Calculations on interstitial W in zinc-blende GaAs (F-43m) (charge +3, spin 3/2, about Td symmetry, nucleus: As with 4 Ga at 2.44 to 2.45 Å, 8.52 Å from the atom with the most spin, mean of 12 alike) with r²SCAN on HSE06 geometries yield a ⁷⁵As nuclear quadrupole coupling constant of 8.90 MHz and an integrated spin magnetization in the atom's Voronoi volume of 0.003 electrons.